First-principles data

Compound  Case  Method  Remark  Result
adsorbed CHCCCH2CHCO on Rh(211)  -  rev-vdW-DF2  -  net Bader charge on the adsorbate -0.77 e; work function change on adsorption (one adsorbate per 1.07 nm²) -0.37 eV; highest harmonic wavenumber of the adsorbate 2993 cm-1
MoO2Cl2 adsorbed on Ru(0001) bearing a monolayer H overlayer in fcc hollows  molecular adsorption, coverage 0.99 nm⁻²  r2SCAN+rVV10  -  net Bader charge on the adsorbate -0.05 e; work function change on adsorption 0.16 eV
atomic O adsorbed on dried amorphous SiO2, with strained, exposed Si and 1.4 free OH per nm²  coverage of 0.69 × 10¹⁴ cm⁻²  r2SCAN+rVV10  one small patch, and a learned potential made the glass; the surface is metastable, as it has a lower form; a bond of the surface opens  net Bader charge on the adsorbate -0.82 e; vacuum level shift on adsorption -0.10 eV; magnitude of the adsorbate's Hirshfeld spin moment 0.00 μB
NH2NH on the (110) surface of molybdenum precovered with 6.2 bromine atoms per nm²  surface cell area 1.12 nm²  rev-vdW-DF2  -  net Bader charge on the adsorbate -0.46 e; work function change on adsorption -0.29 eV; highest harmonic wavenumber of the adsorbate 3328 cm-1
Ta(CH3C(CH2)(CH3)N) adsorbed on N-terminated ε-TaN(10-11)  -  rev-vdW-DF2  -  net Bader charge on the adsorbate -0.06 e; work function change on adsorption (one adsorbate per 1.12 nm²) -0.55 eV; highest harmonic wavenumber of the adsorbate 3018 cm-1
benzotriazole adsorbed on hydroxylated monoclinic HfO2(-111), with 2.3 terminal OH and 2.3 bridging OH per nm²  coverage 0.76 per nm², intact  r2SCAN+rVV10  -  net Bader charge on the adsorbate 0.01 e; vacuum level shift on adsorption -0.78 eV
2,2,6,6-tetramethyl-3,5-heptanedione (enol) adsorbed on amorphous Si3N4 with 4.3 NH2 and 4.3 NH per nm²  molecular adsorption, coverage 0.43 nm⁻²  r2SCAN+rVV10  one small patch, and a learned potential made the glass; the surface is metastable, as it has a lower form; at best metastable, as a reacted form is lower in r2SCAN+rVV10  net Bader charge on the adsorbate -0.02 e; vacuum level shift on adsorption -0.23 eV
BuSH adsorbed on Si(100)-(2×1), with one H on each dimer atom  molecular adsorption, coverage 0.85 nm⁻²  r2SCAN+rVV10  -  net Bader charge on the adsorbate 0.00 e; vacuum level shift on adsorption -0.31 eV
Te(tBu)2 adsorbed on bare Cu(111)  molecular adsorption, coverage 0.67 nm⁻²  r2SCAN+rVV10  -  net Bader charge on the adsorbate 0.17 e; work function change on adsorption -1.26 eV
adsorbed SiH3SiHSiH3 on tetragonal MoSi2(112) (Si termination, 12.1 O/nm² preadsorbed)  surface cell area 1.24 nm²  rev-vdW-DF2  the surface itself rearranges; the layer has a lower arrangement that the search missed; may include a further rebuilding of the surface  net Bader charge on the adsorbate 0.00 e; work function change on adsorption -0.74 eV; highest harmonic wavenumber of the adsorbate 2188 cm-1
amorphous Al2O3 bearing 7.2 OH per nm², with adsorbed SiCl2  molecular adsorption, coverage 0.90 nm⁻²  r2SCAN+rVV10  one small patch, and a learned potential made the glass; the surface is metastable, as it has a lower form; at best metastable, as a reacted form is lower in r2SCAN+rVV10; a bond of the surface opens  net Bader charge on the adsorbate 0.04 e; vacuum level shift on adsorption 0.78 eV
adsorbed AlHCl on Ir(111)  -  rev-vdW-DF2  a bond is so stretched that an adsorbate may be little more than its pieces  net Bader charge on the adsorbate 1.18 e; work function change on adsorption (one adsorbate per 1.03 nm²) 0.12 eV; highest harmonic wavenumber of the adsorbate 2021 cm-1
HCl adsorbed on bare NiSi(010), in the setting Pnma, whose b is the shortest axis  coverage 0.89 per nm², intact  r2SCAN+rVV10  the thin slab distorts; the surface is metastable, as it has a lower form; at best metastable, as a reacted form is lower in r2SCAN+rVV10  net Bader charge on the adsorbate 0.02 e; work function change on adsorption -0.46 eV
Ni(cyclo[CCHCHCHCH]) adsorbed on Ni-terminated δ-Ni2Si(100) (axes b < a < c)  -  rev-vdW-DF2  -  net Bader charge on the adsorbate -0.60 e; work function change on adsorption (one adsorbate per 1.05 nm²) -0.42 eV; highest harmonic wavenumber of the adsorbate 3077 cm-1
Ti(N(CH3)2)Cl2 adsorbed on Si/Ti-terminated C54-TiSi2(131) (axes a < b < c)  -  rev-vdW-DF2  -  net Bader charge on the adsorbate -0.17 e; work function change on adsorption (one adsorbate per 1.11 nm²) 0.04 eV; highest harmonic wavenumber of the adsorbate 2988 cm-1
CH3CC on the Sc/Si-terminated ScSi(010) surface (c < a < b setting)  -  rev-vdW-DF2  -  net Bader charge on the adsorbate -1.91 e; work function change on adsorption (one adsorbate per 1.16 nm²) 0.29 eV; highest harmonic wavenumber of the adsorbate 2948 cm-1